Calculated properties

compound; symmetry; theory; remark; energy relative to the composition-weighted average of Bi3Te4 and Sb3Te4 in their Cmmm forms [meV/atom]
Bi3Sb3Te8; C2/m; AM05; doubtful: it includes the strain energy of another functional's geometry; -3.948